First-principles data

Compound  Symmetry  System  Theory  Remark  Result
Be₂HgCd₂Se₅  R3m  -  DFT-PBEsol  without LO-TO splitting  top zone-centre optical mode 533 cm^-1
Ag₂CaSrP₂  P3̄m1  -  DFT-PBEsol  -  elastic stiffness c33 79.71 GPa; elastic stiffness c44 34.85 GPa; ν_VRH 0.251; aggregate compressional wave velocity VP 4.783 km/s; vt (polycrystal) 2.759 km/s; elastic Debye temperature θD 329.1 K
PbCdCu₂S₂Se₂  Fmm2  -  DFT-r2SCAN  -  E_form -0.41 eV per atom
GaRu₂Ge  Fm3̄m  -  DFT-PBEsol  -  V/N 13.4 Å³ per atom
Al₄Ga₃InP₈  R3m  -  PET-OMat-S (machine-learned potential)  -  K0 76 GPa
Sc2NbZn  P4/mmm  -  DFT-r2SCAN  -  E_form -0.12 eV per atom
AlYF₆  Fm3̄m  -  DFT-PBEsol  -  ε(0) 5.5
In₂NP  P3m1  under biaxial strain of +1.5% in the (0001) plane  DFT-PBEsol  -  energy difference ΔE with respect to the unstrained lattice 3.673 meV per atom; mean biaxial stress (tension positive) 1.929 GPa
MoNi  P4/nmm  -  DFT-HSE06  -  V/N 13.0 Å³ per atom
YAg5  F-43m  -  BLYP  -  calculated Eg 0.00 eV
Mg₃Sr₃Ca₄Ba₂  C2/m  -  DFT-r2SCAN  -  V/N 43.7 Å³ per atom
InRh₂Fe  P4/mmm  6 GPa  vdW-DF2  -  density of states within about 0.2 eV of the Fermi energy 0.790 states/eV per atom; average Fermi velocity 2.470 10⁵ m/s; electron spin polarization in an energy window around EF -65.90 %; max. atomic spin moment ms 3.193 μ_B